Calculated properties

Within r2SCAN, Ge2 Pb1 Si2 (space group #160) is found to have a volumetric mass density of 5.461 g cm⁻³, a mean NN distance of 2.456 Å, a cell parameter a of 4.122 Å, a unit cell dimension c of 50.68 Å and an avg. NN distance at the Pb site (4 neighbors) of 2.618 Å.

Within r2SCAN, Al1 O1 Sr3 (space group #221) is found to have a volumetric mass density of 3.667 g cm⁻³, a mean NN distance of 2.801 Å, a cell parameter a of 5.174 Å and an avg. NN distance at the Al site (12 neighbors) of 3.659 Å.

Ag1 Cu2 Ta1 (space group #225) was studied in r2SCAN, where its volumetric mass density equals 12.13 g cm⁻³, its mean NN distance equals 2.644 Å, its cell parameter a equals 6.107 Å and its avg. NN distance at the Ag site (12 neighbors) equals 2.781 Å.

Ag2 Au1 C6 Na3 (space group #12) was studied in r2SCAN, where its volumetric mass density equals 4.202 g cm⁻³, its mean NN distance equals 1.797 Å, its cell parameter a equals 11.79 Å, its b equals 5.258 Å, its unit cell dimension c equals 7.452 Å and its lattice angle β of the conventional cell equals 108.6 degrees.

Al2 La2 S1 Se3 (space group #6) was studied in r2SCAN, where its volumetric mass density equals 5.237 g cm⁻³, its mean NN distance equals 2.656 Å, its cell parameter a equals 5.981 Å, its b equals 4.105 Å, its unit cell dimension c equals 8.261 Å and its lattice angle β of the conventional cell equals 110.1 degrees.

Within PBEsol, Co5 Mn1 Sb1 (space group #123) is found to have a volumetric mass density of 9.212 g cm⁻³, a mean NN distance of 2.409 Å, a cell parameter a of 3.470 Å, a unit cell dimension c of 7.058 Å and an avg. NN distance at the Sb site (8 neighbors) of 2.570 Å.

Within r2SCAN, Fe3 Ga2 Ni3 (space group #69) is found to have a volumetric mass density of 8.497 g cm⁻³, a mean NN distance of 2.498 Å, a cell parameter a of 6.699 Å, a b of 7.411 Å, a unit cell dimension c of 7.606 Å and a mean nearest-neighbour (NN) distance of iron for a coordination number of 12 of 2.562 Å.

Within r2SCAN, Lu1 N2 O1 Ta1 (space group #26) is found to have a volumetric mass density of 10.71 g cm⁻³, a mean NN distance of 2.022 Å, a cell parameter a of 3.910 Å, a b of 5.561 Å, a unit cell dimension c of 5.701 Å and an avg. NN distance at the Lu site (6 neighbors) of 2.391 Å.